[transition-state theory on HSE06-D3(BJ)//r²SCAN+rVV10] OH-terminated amorphous Ta₂O₅ (4.7 OH nm⁻²), reaction O-H* + SiMe3(NMe2) → O-SiMe3* + HNMe2 (SiMe3(NMe2) = (dimethylamino)trimethylsilane), supercell area 1.27 nm², p_gas = 10 Pa (remark: not checked against measurements; one patch of a glass that a learned potential made; the slab has a lower form; with estimated vibrations): Ea,des of the gaseous product at 250 °C (Arrhenius) = 0.35 eV, 250 °C desorption rate constant of the gaseous product, as log10(k/s⁻¹) = 11.8
[hybrid DFT (HSE06)] Si, C-As pair (Cᵢ–As_Si), charge 0, spin 1/2, about Cs symmetry, nucleus: Si with 4 Si at 2.35 to 2.36 Å, 5.38 Å from the atom with the most spin, mean of 2 alike (remark: sensitive to the k-mesh; the isotropic part lacks core polarization): isotropic hyperfine constant a(²⁹Si) = -9.14 MHz, anisotropic part b of the silicon-29 hyperfine interaction (where A∥ = a + 2b) = -1.23 MHz
[rev-vdW-DF2 on r²SCAN+rVV10 geometries] amorphous SiBCN network in which 8% of the atoms are hydrogen (simulation cell Si₂₈B₂₄N₅₄C₈H₁₀), one Ar atom, most favorable site in one cell, center to nearest glass atom 2.98 Å before insertion, shortest contact after insertion 2.99 Å for Ar–H (remark: not checked against measurements; the glass is a bond-switching model): E(host + dissolved gas) − E(host) − E(free gas) = -0.27 eV
[HSE06 on r²SCAN geometries] amorphous 3:1:1 indium-gallium-zinc oxide, Ga atom (bonded to 5 O; 3.97 Å from the defect) at interstitial H (charge -1; as H on metal; nearest metals In at 1.8 Å, In at 2.2 Å, Ga at 2.9 Å, In at 3.0 Å and Zn at 3.7 Å) (remark: such values missed their lab check; a learned potential made the glass; usually not the lowest form at this charge; includes a lasting rearrangement of the glass): ⁷¹Ga C_Q = 16.3 MHz
[r²SCAN+rVV10] wurtzite AlN with 8.33% In on the cation sublattice, single-domain (0001) epitaxial film, +1% biaxial strain, alloy modeled by one Al₄₄In₄N₄₈ SQS (remark: this method missed its lab check): clamped-film piezoelectric coefficient d33,f along the film normal = 4.72 pm/V
[ωB97M-V//ωB97X-D3(BJ)] cleavage of the PCl(NCO)–Cl bond in gas-phase PCl₂(NCO) (remark: not checked against measurements): BDE(0 K) = 3.33 eV
[vdW-DF2] thiophene adsorbed on bare RuAl(110), undissociated, 1.00 molecules/nm² (remark: at best metastable, as a reacted form is lower in r2SCAN+rVV10): shortest S(adsorbate)-Ru(surface) bond length = 2.52 Å
[transition-state theory on r²SCAN+rVV10 with PBEsol's prefactor] isolated Mo adatom on Zr(0001) (remark: this method missed its lab check on barriers; functionals disagree on its spin; the slab's magnetism may be an artefact; only a scale, as the barrier is under 3 kT): per-path rate constant for hopping in the lowest-barrier direction at 400 °C = 1.4e+11 s⁻¹
[transition-state theory with Eckart tunneling on ωB97M-V//ωB97X-D3(BJ)] gas-phase conversion of B(CH₃)₃ to CH₃B(CH₃)SiH₃ via silylation by Si₂H₆ with release of SiH₃CH₃ (remark: not checked against measurements): log10 k at 100 °C (high-pressure limit, k in cm³ molecule⁻¹ s⁻¹) = -38.3, log10 k at 200 °C (high-pressure limit, k in cm³ molecule⁻¹ s⁻¹) = -33.4, log10 k at 300 °C (high-pressure limit, k in cm³ molecule⁻¹ s⁻¹) = -30.2, log10 k at 400 °C (high-pressure limit, k in cm³ molecule⁻¹ s⁻¹) = -27.8
[r²SCAN ΔSCF on r²SCAN+rVV10 geometries] clean a-InGaZnO₄ slab, C atom (bonded to H, 2 C and Pt, and to Zn of the surface) of intact adsorbed Pt(MeCp)Me3, surface concentration Γ = 0.86 nm⁻² (remark: its lab check passed, but had no case like this; one small patch, and a learned potential made the glass): binding energy Eb of the carbon 1s level with respect to the vacuum level of the surface without adsorbates (calibrated to one measured line) = 290.81 eV
[LAK on r²SCAN geometries] amorphous 1:3:2 indium-gallium-zinc oxide, Ga atom (bonded to 4 O; 3.68 Å from the defect) at interstitial H (charge -1; as H on metal; nearest metals Ga at 1.6 Å, Ga at 2.5 Å, Zn at 2.8 Å, Zn at 2.9 Å and Zn at 3.4 Å) (remark: such values missed their lab check; a learned potential made the glass; usually not the lowest form at this charge; includes a lasting rearrangement of the glass): ⁷¹Ga C_Q = 19.8 MHz
[rev-vdW-DF2] CF₃C(O)₂CHC(O)O* → CF₃C(O)₂CHCO* + O* on Cu(111): C-O separation at the saddle point for the dissociating bond = 2.04 Å, magnitude of the TS imaginary frequency with the slab atoms held fixed = 255 cm⁻¹, Bader charge on the adsorbate in the transition state (net) = -2.07 e, change in forward activation energy on including zero-point energy = -0.07 eV
[HSE06 on r²SCAN+rVV10 geometries] non-polar orthorhombic (Pbcn) HfO2 with Pb on 3.12% of the cation sites and compensating vacancies on 1.56% of the O sites, stress-free, one quasi-random Hf31PbO63 cell (remark: not checked against measurements): relative energy with respect to the ferroelectric Pca2_1 phase = 4.4 meV per formula unit
[r²SCAN-D4//PBE0-D3(BJ)] gas-phase reaction Te(NiPr2)2 → TeH(NiPr2) + iPrN=CMe2 (remark: not checked against measurements): ΔH(298 K) of reaction = 39.7 kJ mol⁻¹
[DFT (r2SCAN)] amorphous 1:1:4 indium-gallium-zinc oxide, Zn atom (bonded to 5 O; 2.68 Å from the defect) at interstitial H (charge +1; as a hydroxyl; nearest metals Zn at 2.4 Å, Ga at 2.5 Å, Zn at 2.7 Å, Zn at 2.7 Å and Zn at 2.7 Å) (remark: such values missed their lab check; a learned potential made the glass; includes a lasting rearrangement of the glass): ⁶⁷Zn C_Q = -18.6 MHz, quadrupolar asymmetry parameter ηQ = 0.43
[r²SCAN+rVV10] hydroxylated α-Al₂O₃(0001) with 15.3 × 10¹⁴ bridging OH cm⁻² and 0.7 × 10¹⁴ adsorbed HCl cm⁻², reaction HCl(g) → HCl(surface, split or whole), simulation cell with a 1.37 nm² cross-section parallel to the surface (remark: not checked against measurements): average reaction energy from zero to this coverage = -1.04 eV